Calculated properties

[LAK on r²SCAN geometries] amorphous In-Ga-Zn oxide (In:Ga:Zn = 10:1:1), O atom (bonded to 3 In; 2.02 Å from the defect) at an O vacancy (charge +2; the missing O was bonded to 2 In and 1 Zn; nearest metals In at 2.4 Å, Zn at 2.5 Å, In at 2.6 Å, In at 3.3 Å and In at 3.6 Å) (remark: such values missed their lab check; a learned potential made the glass; the structure isn't a minimum in HSE06; includes a lasting rearrangement of the glass): ¹⁷O QCC (C_Q) = -3.23 MHz
[LAK on r²SCAN geometries] amorphous In-Zn oxide (In:Zn = 1:3), O atom (neighbours Zn at 1.89 Å (which has 3 O), Zn at 1.95 Å (4 O), Zn at 1.97 Å (5 O), In at 2.14 Å (5 O); 2.17 Å from the defect) at an O vacancy (charge 0; the missing O was bonded to 1 In and 3 Zn; nearest metals In at 1.7 Å, Zn at 1.8 Å, Zn at 2.1 Å, Zn at 2.5 Å and In at 3.3 Å) (remark: such values missed their lab check; a learned potential made the glass; it may ionize in a larger cell): ¹⁷O QCC (C_Q) = -1.99 MHz, electric field gradient asymmetry parameter = 0.40
[HSE06 on r²SCAN geometries] amorphous gallium-zinc oxide (5:1 Ga:Zn), O atom (bonded to 3 Ga; 2.63 Å from the defect) at interstitial H (charge -1; as H on metal; nearest metals Ga at 1.5 Å, Ga at 2.4 Å, Ga at 2.6 Å, Ga at 3.0 Å and Ga at 3.1 Å) (remark: such values missed their lab check; a learned potential made the glass; usually not the lowest form at this charge): ¹⁷O QCC (C_Q) = 6.00 MHz
[r2SCAN] amorphous indium-zinc oxide (5:1 In:Zn), O atom (bonded to 3 In; 2.83 Å from the defect) at interstitial H (charge -1; as a hydroxyl; nearest metals Zn at 2.5 Å, Zn at 2.7 Å, In at 2.8 Å, In at 2.8 Å and In at 2.9 Å) (remark: such values missed their lab check; a learned potential made the glass; it may ionize in a larger cell; metals trap two of the electrons, and in HSE06 such forms are almost never as stable as charge +1): ¹⁷O QCC (C_Q) = 4.88 MHz, electric field gradient asymmetry parameter = 0.13
[LAK on r²SCAN geometries] In-Ga-Zn oxide (amorphous, 3:2:1 metal atomic ratio), O atom (bonded to 1 In, 1 Ga and 1 Zn; 2.54 Å from the defect) at an O vacancy with one H 2.0 Å away (charge -1; as H on metal; the missing O was bonded to 3 In and 1 Ga; the metals nearest to the vacant site are Ga at 1.8 Å, In at 1.8 Å, In at 2.2 Å, In at 2.4 Å and Ga at 3.8 Å) (remark: such values missed their lab check; a learned potential made the glass; it may ionize in a larger cell; metals trap two of the electrons, and in HSE06 such forms are almost never as stable as charge +1): ¹⁷O QCC (C_Q) = 4.90 MHz
[LAK on r²SCAN geometries] In-Ga-Zn oxide (amorphous, 2:1:3 metal atomic ratio), O atom (neighbours Zn at 1.92 Å (which has 4 O), Zn at 2.00 Å (4 O), Zn at 2.16 Å (4 O), In at 2.16 Å (5 O); 2.33 Å from the defect) at an O vacancy holding one H (charge +1; as H on metal; the missing O was bonded to 3 In and 1 Zn; nearest metals In at 2.0 Å, Zn at 2.3 Å, In at 2.4 Å, In at 2.5 Å and Zn at 2.8 Å) (remark: such values missed their lab check; a learned potential made the glass): ¹⁷O QCC (C_Q) = 1.54 MHz, electric field gradient asymmetry parameter = 0.61
[LAK on r²SCAN geometries] In-Ga-Zn oxide (amorphous, 1:2:1 metal atomic ratio), O atom (bonded to 2 Ga and 1 Zn; 3.26 Å from the defect) at an O vacancy (charge +2; the missing O was bonded to 1 In and 2 Ga; nearest metals Ga at 2.0 Å, In at 2.4 Å, Ga at 3.0 Å, Ga at 3.1 Å and Ga at 3.2 Å) (remark: such values missed their lab check; a learned potential made the glass): ¹⁷O QCC (C_Q) = -4.53 MHz
[r2SCAN] amorphous gallium-zinc oxide (1:5 Ga:Zn), O atom (bonded to 3 Zn at 1.90 to 1.94 Å), defect-free, melt-quenched sample 7 (remark: such values missed their lab check; a learned potential made the glass): ¹⁷O QCC (C_Q) = 2.18 MHz, electric field gradient asymmetry parameter = 0.83
[LAK on r²SCAN geometries] amorphous In-Ga-Zn oxide (In:Ga:Zn = 5:1:6), O atom (bonded to 3 In and 1 Zn; 2.64 Å from the defect) at interstitial H (charge +1; as a hydroxyl; nearest metals Zn at 2.4 Å, Ga at 2.6 Å, Zn at 2.6 Å, Zn at 2.7 Å and In at 2.8 Å) (remark: such values missed their lab check; a learned potential made the glass): ¹⁷O QCC (C_Q) = 3.85 MHz
[HSE06 on r²SCAN geometries] In-Ga-Zn oxide (amorphous, 4:1:1 metal atomic ratio), O atom (bonded to 2 In, 1 Ga and 1 Zn; 3.67 Å from the defect) at an O vacancy (charge 0; the missing O was bonded to 2 In and 1 Ga; nearest metals Ga at 1.6 Å, In at 1.8 Å, In at 2.5 Å, In at 3.3 Å and In at 3.5 Å) (remark: such values missed their lab check; a learned potential made the glass): ¹⁷O QCC (C_Q) = -2.05 MHz
[LAK on r²SCAN geometries] amorphous In-Ga-Zn oxide (In:Ga:Zn = 2:1:2), O atom (bonded to 3 In and 1 Zn; 3.41 Å from the defect) at interstitial H (charge +1; as a hydroxyl; nearest metals Zn at 2.5 Å, Zn at 2.5 Å, Ga at 2.5 Å, In at 2.7 Å and In at 3.2 Å) (remark: such values missed their lab check; a learned potential made the glass): ¹⁷O QCC (C_Q) = 2.22 MHz
[r2SCAN] amorphous In2O3, O atom (bonded to 4 In; 2.91 Å from the defect) at an O vacancy holding two H (charge +2; as one H on metal and a hydroxyl; the missing O was bonded to 3 In; nearest metals In at 2.2 Å, In at 2.3 Å, In at 2.4 Å, In at 3.2 Å and In at 3.2 Å) (remark: such values missed their lab check; a learned potential made the glass): ¹⁷O QCC (C_Q) = -1.08 MHz, electric field gradient asymmetry parameter = 0.72
[r2SCAN] amorphous In-Ga-Zn oxide (In:Ga:Zn = 2:3:1), O atom (bonded to 2 In and 1 Ga at 1.84 to 2.13 Å), defect-free, quenched sample 8 (remark: such values missed their lab check; a learned potential made the glass): ¹⁷O QCC (C_Q) = 6.12 MHz, electric field gradient asymmetry parameter = 0.41
[r2SCAN] amorphous In-Ga-Zn oxide (In:Ga:Zn = 3:1:1), O atom (bonded to 1 In, 1 Ga and 1 Zn at 1.83 to 2.08 Å), defect-free, quenched sample 8 (remark: such values missed their lab check; a learned potential made the glass): ¹⁷O QCC (C_Q) = 4.75 MHz, electric field gradient asymmetry parameter = 0.39
[HSE06 on r²SCAN geometries] amorphous indium-gallium oxide (1:1 In:Ga), O atom (bonded to 2 In and 2 Ga; 3.89 Å from the defect) at an O vacancy holding two H (charge +2; as one H on metal and a hydroxyl; the missing O was bonded to 2 In and 2 Ga; nearest metals Ga at 2.0 Å, In at 2.3 Å, Ga at 2.3 Å, In at 3.0 Å and In at 3.3 Å) (remark: such values missed their lab check; a learned potential made the glass): ¹⁷O QCC (C_Q) = -3.57 MHz
[r2SCAN] amorphous indium-zinc oxide (1:1 In:Zn), O atom (bonded to 3 In at 2.11 to 2.14 Å), defect-free, melt-quenched sample 6 (remark: such values missed their lab check; a learned potential made the glass): ¹⁷O QCC (C_Q) = 4.13 MHz, electric field gradient asymmetry parameter = 0.67
[HSE06 on r²SCAN geometries] amorphous indium-gallium oxide (1:5 In:Ga), O atom (bonded to 3 Ga; 3.08 Å from the defect) at an O vacancy (charge 0; the missing O was bonded to 3 Ga; nearest metals Ga at 1.4 Å, Ga at 1.7 Å, Ga at 2.1 Å, Ga at 3.1 Å and Ga at 3.6 Å) (remark: such values missed their lab check; a learned potential made the glass): ¹⁷O QCC (C_Q) = 5.84 MHz
[HSE06 on r²SCAN geometries] a-InGaZnO4 at a low density of 5.53 g/cm³, O atom (bonded to 3 In and 1 Ga; to 3 In without the defect; 3.04 Å from the defect) at an O vacancy with one H 4.3 Å away (charge +1; as H on metal; the missing O was bonded to 3 Ga and 1 Zn; the metals nearest to the vacant site are Ga at 2.1 Å, Zn at 2.2 Å, Ga at 2.4 Å, Ga at 2.5 Å and Ga at 3.1 Å) (remark: such values missed their lab check; a learned potential made the glass; the structure isn't a minimum in HSE06): ¹⁷O QCC (C_Q) = 2.32 MHz
[HSE06 on r²SCAN geometries] amorphous indium-zinc oxide (2:1 In:Zn), O atom (bonded to 1 In and 3 Zn; 3.43 Å from the defect) at an O vacancy (charge +2; the missing O was bonded to 4 In; nearest metals In at 2.4 Å, In at 2.5 Å, In at 2.5 Å, In at 2.7 Å and Zn at 3.5 Å) (remark: such values missed their lab check; a learned potential made the glass; the sign means little, as η is near 1): ¹⁷O QCC (C_Q) = -1.59 MHz
[HSE06 on r²SCAN geometries] In-Ga-Zn oxide (amorphous, 1:4:1 metal atomic ratio), O atom (bonded to 2 In and 2 Ga; to 1 In and 2 Ga without the defect; 3.11 Å from the defect) at interstitial H (charge -1; as H on metal; nearest metals Ga at 1.8 Å, In at 1.9 Å, Ga at 2.8 Å, Ga at 3.0 Å and Zn at 3.2 Å) (remark: such values missed their lab check; a learned potential made the glass; usually not the lowest form at this charge): ¹⁷O QCC (C_Q) = 3.25 MHz
[r2SCAN] amorphous indium-gallium oxide (2:1 In:Ga), O atom (bonded to 3 In and 1 Ga at 1.95 to 2.30 Å), defect-free, melt-quenched sample 4 (remark: such values missed their lab check; a learned potential made the glass): ¹⁷O QCC (C_Q) = 2.73 MHz, electric field gradient asymmetry parameter = 0.39
[HSE06 on r²SCAN geometries] amorphous Ga-Zn oxide (Ga:Zn = 2:1), O atom (bonded to 2 Ga and 1 Zn at 1.82 to 1.89 Å), defect-free, quenched sample 4 (remark: such values missed their lab check; a learned potential made the glass): ¹⁷O QCC (C_Q) = 5.85 MHz
[r2SCAN] amorphous Ga2O3, O atom (bonded to 3 Ga; 2.96 Å from the defect) at an O vacancy holding one H (charge +1; as H on metal; the missing O was bonded to 3 Ga; nearest metals Ga at 1.7 Å, Ga at 1.9 Å, Ga at 2.3 Å, Ga at 3.0 Å and Ga at 3.7 Å) (remark: such values missed their lab check; a learned potential made the glass): ¹⁷O QCC (C_Q) = 6.34 MHz, electric field gradient asymmetry parameter = 0.32
[LAK on r²SCAN geometries] amorphous Ga-Zn oxide (Ga:Zn = 1:1), O atom (bonded to 2 Ga and 2 Zn; to 2 Ga and 1 Zn without the defect; 3.73 Å from the defect) at an O vacancy (charge +2; the missing O was bonded to 1 Ga and 3 Zn; nearest metals Ga at 2.1 Å, Zn at 2.7 Å, Zn at 2.8 Å, Zn at 2.9 Å and Ga at 3.2 Å) (remark: such values missed their lab check; a learned potential made the glass; includes a lasting rearrangement of the glass): ¹⁷O QCC (C_Q) = -2.59 MHz